| Compound | Symmetry | Case | Theory | Remark | Result |
|---|---|---|---|---|---|
| polar orthorhombic HfO$_{2}$ (space group 29) with a cation-site Ti fraction of 12.5% | - | (001) film at -2% biaxial strain, one quasi-random Hf28Ti4O64 cell, uniform polarization reversal with the polar and spacer layers swapping roles | HSE06 on r2SCAN+rVV10 geometries | - | calculated electronic band gap (at the transition state) 4.70 eV |
| amorphous In-Ga mixed oxide with a molar In-to-Ga ratio of 2:1 | - | In atom (bonded to 7 O; to 6 O without the defect; 3.66 Å from the defect) at interstitial H (charge -1; as a hydroxyl; nearest metals Ga at 2.5 Å, In at 2.7 Å, In at 2.8 Å, In at 3.0 Å and In at 3.1 Å) | DFT-r2SCAN | such values missed their lab check, which had only other elements; a learned potential made the glass; it may ionize in a larger cell; metals trap two of the electrons, and in HSE06 such forms are almost never as stable as charge +1; includes a lasting rearrangement of the glass | ¹¹⁵In nuclear quadrupole coupling constant (C_Q) 156 MHz; quadrupolar asymmetry 0.74 |
| hydroxylated monoclinic HfO2(001), with 7.6 bridging OH per nm² | - | ordered monolayer of the silanetriol C12H28O3Si (O-H* + R-Si(OH)3 → O-Si(OH)2R* + H2O, R = dodecyl), 3.79 molecules per nm², 1 per cell | optB88-vdW on rev-vdW-DF2 geometries | not checked against measurements; the silanes aren't cross-linked | per-molecule reaction energy ΔE$_{r}$ (from the uncoated surface and gaseous reactant, ΔE$_{r}$ < 0 favorable) -2.52 eV |
| amorphous Sc2O3 | - | one Ar atom, at one cell's bottleneck, centred 1.19 Å from the nearest atom of the undisturbed glass, closest contact Ar to Sc 2.52 Å | rev-vdW-DF2 on r2SCAN+rVV10 geometries | not checked against measurements; a learned potential made the glass; bonds of the glass change; what the saddle joins is unconfirmed; a lower path may be missing; the top is approximate, as no saddle converged | bottleneck energy of the easiest permeation path through the glass, relative to the permeant in vacuum 5.04 eV; E$_{a}$ for diffusion (highest transition state on the easiest route through the glass vs. the most stable site) 3.40 eV |
| surface reaction Rh(CH$_{2}$CHCH$_{2}$)(CO)$_{2}$_ads → Rh(CO)$_{2}$_ads + CH$_{2}$CHCH$_{2}$_ads on Rh(111) with a H precoverage of 9.9 × 10¹⁴ atoms/cm² | - | 1.01 nm² cell | RPBE//rev-vdW-DF2 | the barrier may be too high, as the path starts above the reactants' lowest state | activation energy from the adsorbed reactant 1.66 eV; saddle-point energy with respect to the gaseous reactant 0.34 eV; transition-state energy relative to that on the clean surface, both referenced to the gas phase 1.04 eV |
| low quartz (silicon(IV) oxide) | - | defect pair of an arsenic dopant on a silicon site and a hafnium dopant on a silicon site, charge 0, spin 1/2, about C1 symmetry, nucleus: O with 2 Si at 1.62 to 1.63 Å, 4.23 Å from the atom with the most spin | DFT-HSE06 | this charge is never the stable one | smallest-magnitude principal value of the ¹⁷O hyperfine tensor -1.06 MHz; ¹⁷O HFC principal value A$_{ii}$ (second largest in magnitude) -1.09 MHz; ¹⁷O principal hyperfine coupling constant (largest in magnitude) -9.16 MHz; core-polarization contribution to the ¹⁷O isotropic hyperfine coupling constant 2.08 MHz |
| InGaZnO$_{4}$ (amorphous, surface OH: 6.9 nm⁻²) | - | band of the Mo-Cl stretch of Cl bonded to Mo (mixed with the In-O stretch of OH bonded to Ga and In; one mode per cell) at the reacting site before the step O-H* + O-MoO2Cl* → (O)2MoO2* + HCl (earlier: MoO2Cl2 binds at O-H and loses Cl as HCl), 1.2 nm² cell | r2SCAN+rVV10 | such values missed their lab check in r2SCAN+rVV10; one small patch, and a learned potential made the glass; less sure, as it couples to atoms that were held | wave number (harmonic) 398 cm^-1; harmonic vibrational frequency upon H-to-D isotopic substitution 391 cm^-1 |
| hydroxylated β-Ga$_{2}$O$_{3}$(010) at a terminal OH coverage of 5.8 nm⁻² and a bridging OH coverage of 5.8 nm⁻² | - | surface O atom (bonded to 2 Ga, and to Sn of the adsorbate; 1.7 Å below the adsorbate-free surface's top heavy atom; one of 2 alike) beside the adsorbed product of the step O-H* + O-Sn(NMe2)3* → (O)2Sn(NMe2)2* + HNMe2 (earlier: Sn(NMe2)4 binds at O-H and loses NMe2 as HNMe2), coverage 0.73 per nm² | PBEsol ΔSCF on r2SCAN+rVV10 geometries | its lab check passed, but had no case like this; the product may have lower forms | O 1s core ionization energy (relative to the vacuum level of the surface with no adsorbate, calibrated using one experimental peak) 535.41 eV; O 1s binding energy shift relative to the substrate peak -0.36 eV |
| 4H-carborundum | P6$_{3}$mc | defect pair of an aluminum dopant on a silicon site and a silicon-on-carbon antisite, on the quasi-cubic site of C and the quasi-cubic site of Si, net spin 0 μB at charge +1 and 1 μB at charge 0 | DFT-r2SCAN | such values missed their lab check | spectral width of the emission at T = 0 K (e⁻ capture, initial q = +1) 0.35 eV |
| InCl$_{2}$(H$_{2}$O)–AsH$_{2}$ + H$_{3}$O⁺(aq) (In–As acid hydrolysis, InAs cluster model) | - | 3 further explicit waters, etchant at 1 mol/L, hydrolysis | ωB97M-V/C-PCM//B3LYP-D4 | this method missed its lab check; the change with temperature is unreliable; the metal has fewer neighbors than in many solids, so may react far more easily than its film; the metal may hold too few waters; ωB97M-V's barriers on metals are below measured ones | log10 of the pseudo-first-order Eyring rate constant per bond in s⁻¹ at 80 °C and 1 mol/L etchant -0.3; log10 of the pseudo-first-order Eyring rate constant per bond in s⁻¹ at 160 °C and 1 mol/L etchant 0.3 |
| amorphous 4:1:1 indium-gallium-zinc oxide | - | H atom (neighbours Zn at 1.64 Å (which has 4 O), In at 1.86 Å (4 O); nearest O at 2.44 and 2.53 Å) at interstitial H (charge -1; as H on metal; nearest metals Zn at 1.6 Å, In at 1.9 Å, Ga at 2.8 Å, In at 2.9 Å and Ga at 3.0 Å) | LAK on r2SCAN geometries | such values missed their lab check, which had only other elements; a learned potential made the glass; usually not the lowest form at this charge; includes a lasting rearrangement of the glass | ²H NMR quadrupolar coupling parameter C_Q 0.053 MHz; quadrupolar asymmetry 0.76 |
| elementary step *MoOI$_{4}$ → *MoOI$_{3}$ + *I on tetragonal-phase MoSi$_{2}$(110) with mixed Mo/Si termination | - | - | rev-vdW-DF2 | - | Mo-I separation at the saddle point for the dissociating bond 3.82 Å; absolute value of the transition-state imaginary frequency, frozen slab 36 cm^-1; net Bader charge on the adsorbate in the activated complex -1.82 e; change in forward activation energy on including zero-point energy -0.01 eV |
| amorphous 1:1:4 indium-gallium-zinc oxide | - | O atom (bonded to 3 In and 1 Zn; 3.25 Å from the defect) at an O vacancy with one H 3.0 Å away (charge -1; as H on metal; the missing O was bonded to 1 In and 2 Zn; the metals nearest to the vacant site are In at 1.5 Å, Zn at 1.7 Å, Zn at 2.6 Å, Ga at 3.1 Å and Zn at 3.1 Å) | DFT-r2SCAN | such values missed their lab check; a learned potential made the glass; metals trap two of the electrons, and in HSE06 such forms are almost never as stable as charge +1 | C_Q(¹⁷O) 2.13 MHz; quadrupolar asymmetry 0.23 |
| N adatom on Al/Ru-terminated RuAl(110) | - | - | rev-vdW-DF2 | - | d$_{min}$(N–Ru), adsorbate N to surface Ru 1.86 Å; d$_{min}$(N–Al), adsorbate N to surface Al 2.03 Å |
| chlorine adatom on zinc (0001) | - | - | r2SCAN+rVV10 | - | shortest distance to an Zn atom at the most stable adsorption site 2.43 Å; height above the topmost atom of the clean surface at the most stable adsorption site 2.51 Å; QTAIM (Bader) charge at the minimum-energy site -0.64 e; absolute Hirshfeld spin moment of the adatom at its most stable site 0.00 Bohr magnetons |
| Ge(100)-(2×1), with one H on each dimer atom | - | etch step (*Ge)2GeBr2 + Br(g) → (*Ge)GeBr3 + *Ge• (Br• breaking the Ge-Ge back bond; once the site has reacted with 1 HBr), 1.28 nm² cell | r2SCAN+rVV10 | this method missed its lab check on barriers; a barrierless path may exist; its electronic state is in doubt; semilocal DFT tends to lower or remove radicals' barriers; the path was followed in a higher electronic state; the saddle covers only part of the step; without the halogen atom's spin-orbit coupling | apparent activation barrier relative to the separated reactants -1.13 eV |